{"formula": "V2FePt6", "sg": "P-62m, hexagonal", "case": "(10-10) face, 19.1 Å slab", "xc": "GGA-PBEsol", "remark": "not the ground state; doubtful: the cells may be in different spin or electronic states, so their differences needn't come from the stated change", "electronic density of states near the Fermi level (within about 0.2 eV) [states/eV per atom]": 0.830, "spin polarization around the Fermi energy [%]": -11.80, "maximum site-projected spin moment [μB]": 3.029}
{"formula": "AsTe2", "sg": "P-3m1, trigonal", "xc": "GGA-PBEsol", "electronic density of states near the Fermi level (within about 0.2 eV) [states/eV per atom]": 0.671}
{"formula": "PuRh3", "sg": "Pm-3m, cubic", "case": "(111) face, 11.4 Å slab", "xc": "SCAN+rVV10", "electronic density of states near the Fermi level (within about 0.2 eV) [states/eV per atom]": 4.509}
{"formula": "AgCu", "sg": "Cmmm, orthorhombic", "xc": "HSE", "electronic density of states near the Fermi level (within about 0.2 eV) [states/eV per atom]": 0.217}
{"formula": "CaMgCu2P2", "sg": "P-3m1, trigonal", "xc": "r²SCAN", "electronic density of states near the Fermi level (within about 0.2 eV) [states/eV per atom]": 0.058}
{"formula": "LaRuZn", "sg": "P-62m, hexagonal", "case": "(10-10) face, 6.0 Å slab", "xc": "r²SCAN", "electronic density of states near the Fermi level (within about 0.2 eV) [states/eV per atom]": 0.491}
{"formula": "Ni2ZrGe2", "sg": "P4/nmm, tetragonal", "xc": "LDA", "electronic density of states near the Fermi level (within about 0.2 eV) [states/eV per atom]": 0.515}
{"formula": "Ag3Cu", "case": "(110)-oriented film, around 8 Å thick, {100} surface in the parent cubic setting, substitutional Cd on the outermost Ag sites", "xc": "HSE12s", "remark": "doubtful", "electronic density of states near the Fermi level (within about 0.2 eV) [states/eV per atom]": 0.222}
{"formula": "VRuAg2", "sg": "P4/nmm, tetragonal", "xc": "GGA-PBEsol", "electronic density of states near the Fermi level (within about 0.2 eV) [states/eV per atom]": 0.503, "Voigt–Reuss–Hill shear modulus [GPa]": 65.10, "aggregate Young's modulus Y (VRH) [GPa]": 171.6, "elastic tensor component C11 [GPa]": 273.6, "elastic tensor component C12 [GPa]": 95.36, "elastic tensor component C13 [GPa]": 128.4}
{"formula": "AlNbC2", "sg": "R-3m", "case": "(11-20) surface, 7.8 Å film", "xc": "r²SCAN", "remark": "doubtful", "electronic density of states near the Fermi level (within about 0.2 eV) [states/eV per atom]": 0.305}
{"formula": "TaCo", "sg": "Cmcm, orthorhombic", "case": "(010) face, 8.3 Å slab", "xc": "HSE", "electronic density of states near the Fermi level (within about 0.2 eV) [states/eV per atom]": 0.444}
{"formula": "Hf3Zn2In", "sg": "P4/mmm, tetragonal", "case": "(110) face, 8.5 Å slab", "xc": "HSE", "electronic density of states near the Fermi level (within about 0.2 eV) [states/eV per atom]": 0.696}
{"formula": "SrRuPF", "sg": "P4/nmm", "case": "(100) surface, 10.0 Å film", "xc": "GGA-PBEsol", "electronic density of states near the Fermi level (within about 0.2 eV) [states/eV per atom]": 0.293}
{"formula": "LaScNi2Sn2", "sg": "P-3m1, trigonal", "case": "(10-10) face, 7.6 Å slab", "xc": "r2SCAN+SOC", "electronic density of states near the Fermi level (within about 0.2 eV) [states/eV per atom]": 0.863}
{"formula": "B19 NbPt", "case": "(100) face, 6.9 Å slab", "xc": "GGA-PBEsol", "electronic density of states near the Fermi level (within about 0.2 eV) [states/eV per atom]": 1.087}
{"formula": "MgY3N", "case": "(10-10)-oriented film, around 8 Å thick, {211} surface in the parent cubic setting, substitutional Sc on the outermost Y sites", "xc": "SOGGA", "electronic density of states near the Fermi level (within about 0.2 eV) [states/eV per atom]": 1.019}
{"formula": "TaWMo2C4", "sg": "P3m1, trigonal", "xc": "vdW-DF3-opt2", "electronic density of states near the Fermi level (within about 0.2 eV) [states/eV per atom]": 0.345}
{"formula": "CaFeNiAs2", "sg": "I-4m2, tetragonal", "case": "(100) face, 4.0 Å slab", "xc": "PBEsol+SOC", "remark": "not the ground state", "electronic density of states near the Fermi level (within about 0.2 eV) [states/eV per atom]": 0.624, "maximum site-projected spin moment [μB]": 2.330, "max. abs. orbital moment on a single atom [μB]": 0.039}
{"formula": "Sc5Ir4Pd", "sg": "P4/mmm", "xc": "GGA-PBEsol", "remark": "doubtful", "electronic density of states near the Fermi level (within about 0.2 eV) [states/eV per atom]": 0.290}
{"formula": "Ti2Co3Ga", "sg": "P-3m1", "case": "(10-10) surface, 3.5 Å film", "xc": "WC", "electronic density of states near the Fermi level (within about 0.2 eV) [states/eV per atom]": 1.031, "spin polarization around the Fermi energy [%]": -10.19, "maximum site-projected spin moment [μB]": 0.950}
{"formula": "Nb4AlB", "sg": "P4/mcc, tetragonal", "case": "(101) face, 5.8 Å slab", "xc": "GGA-PBEsol", "electronic density of states near the Fermi level (within about 0.2 eV) [states/eV per atom]": 0.932}
{"formula": "Ta4Ir5Zn", "sg": "P4/mmm", "xc": "vdW-DF", "electronic density of states near the Fermi level (within about 0.2 eV) [states/eV per atom]": 0.731}
{"formula": "TiPd2Sn", "case": "(110)-oriented film, about 9 Å thick, with nickel in place of the outermost palladium", "xc": "r²SCAN", "electronic density of states near the Fermi level (within about 0.2 eV) [states/eV per atom]": 0.811}
{"formula": "GaGe2Bi", "sg": "I-42d", "case": "(110) surface, 10.6 Å film", "xc": "GGA-PBEsol", "electronic density of states near the Fermi level (within about 0.2 eV) [states/eV per atom]": 0.212}
{"formula": "HfNi8", "sg": "I4/mmm, tetragonal", "case": "(110) face, 10.7 Å slab", "xc": "GGA-PBEsol", "electronic density of states near the Fermi level (within about 0.2 eV) [states/eV per atom]": 1.489, "spin polarization around the Fermi energy [%]": -53.81, "maximum site-projected spin moment [μB]": 0.409}
{"formula": "Co2PdNi", "sg": "P-6m2, hexagonal", "case": "(11-20) face, 3.8 Å slab", "xc": "HSE", "remark": "doubtful: the cells may be in different spin or electronic states, so their differences needn't come from the stated change", "electronic density of states near the Fermi level (within about 0.2 eV) [states/eV per atom]": 0.229, "spin polarization around the Fermi energy [%]": -7.92, "maximum site-projected spin moment [μB]": 2.292}
{"formula": "YSc2Pd3", "sg": "P4/mmm", "case": "(110) surface, 4.7 Å film", "xc": "HSE", "electronic density of states near the Fermi level (within about 0.2 eV) [states/eV per atom]": 0.507}
{"formula": "SrScP", "case": "(100)-oriented film, slab thickness of about 10 Å, indexed in the ordered cell, Sc atoms nearest the surface replaced with Sn", "xc": "GGA-PBEsol", "electronic density of states near the Fermi level (within about 0.2 eV) [states/eV per atom]": 0.876}
{"formula": "Sc2ZrIn", "sg": "I4/mmm, tetragonal", "case": "(100) face, 8.8 Å slab", "xc": "vdW-DF-cx", "electronic density of states near the Fermi level (within about 0.2 eV) [states/eV per atom]": 1.801}
{"formula": "ReFeP", "case": "(010)-oriented film, about 8 Å thick, with chromium in place of the outermost iron", "xc": "GGA-PBEsol", "electronic density of states near the Fermi level (within about 0.2 eV) [states/eV per atom]": 0.872, "spin polarization around the Fermi energy [%]": 15.99, "maximum site-projected spin moment [μB]": 2.475}
{"formula": "Ca5Pd4Ag", "sg": "P4/mmm, tetragonal", "case": "(110) face, 5.0 Å slab", "xc": "HSE12s", "electronic density of states near the Fermi level (within about 0.2 eV) [states/eV per atom]": 0.359}
{"formula": "Ti2FeAl3", "sg": "P63/mmc", "case": "(10-10) surface, 4.4 Å film", "xc": "HSE", "electronic density of states near the Fermi level (within about 0.2 eV) [states/eV per atom]": 0.299, "spin polarization around the Fermi energy [%]": 12.05, "maximum site-projected spin moment [μB]": 2.499}